crystal  space group  system  method  remark  lowest plasmon energy for the most conductive or the average polarisation [eV]
Ba2Ti2O5  P4/mmm  -  r2SCAN, for the best-conducting or the mean polarisation  above a zero of ε1 at 0.52 eV that is too damped to count  12.37
TiReSi  P-62m  -  r2SCAN, for the best-conducting or the mean polarisation  above a zero of ε1 at 0.55 eV that is too damped to count  22.63
Ca3Ni4Sn4  I-43m  -  r2SCAN, for the best-conducting or the mean polarisation  above a zero of ε1 at 0.44 eV that is too damped to count  12.83
Nb3W5  Im-3m  -  r2SCAN, for the best-conducting or the mean polarisation  above a zero of ε1 at 2.21 eV that is too damped to count  14.88
SrCu2Sb2  P4/nmm  -  r2SCAN, for the best-conducting or the mean polarisation  above a zero of ε1 at 1.78 eV that is too damped to count  13.47
TaCo3Ga2  P-3m1  -  r2SCAN, for the best-conducting or the mean polarisation  above a zero of ε1 at 0.38 eV that is too damped to count  16.83
BaPd  Cmcm  -  r2SCAN, for the best-conducting or the mean polarisation  above a zero of ε1 at 0.30 eV that is too damped to count  5.87
ZrTa2C3  P-3m1  -  r2SCAN, for the best-conducting or the mean polarisation  above a zero of ε1 at 2.26 eV that is too damped to count  22.39
Zr4CuO2  Cmcm  -  r2SCAN, for the best-conducting or the mean polarisation  above a zero of ε1 at 1.66 eV that is too damped to count  14.84
Cr5Se6S2  C2/m  wavelength: 633, thickness: 10  r2SCAN, for the best-conducting or the mean polarisation  above a zero of ε1 at 0.48 eV that is too damped to count  20.45
Mg6GaGe2  P-62m  wavelength: 1240, thickness: 10  r2SCAN+rVV10, for the best-conducting or the mean polarisation  above a zero of ε1 at 1.27 eV that is too damped to count  13.59
Ba9In4  I4/m  -  r2SCAN, for the best-conducting or the mean polarisation  above a zero of ε1 at 0.60 eV that is too damped to count  8.15
Y2PtGe  Amm2  -  r2SCAN, for the best-conducting or the mean polarisation  above a zero of ε1 at 1.58 eV that is too damped to count  14.37
ScTi2N2  Immm  -  r2SCAN, for the best-conducting or the mean polarisation  above a zero of ε1 at 1.18 eV that is too damped to count  6.16
Lu5Ge3  P6_3/mcm  -  r2SCAN, for the best-conducting or the mean polarisation  above a zero of ε1 at 0.55 eV that is too damped to count  15.61
Sr3Pt3Si  C2/m  -  r2SCAN, for the best-conducting or the mean polarisation  above a zero of ε1 at 0.36 eV that is too damped to count  11.73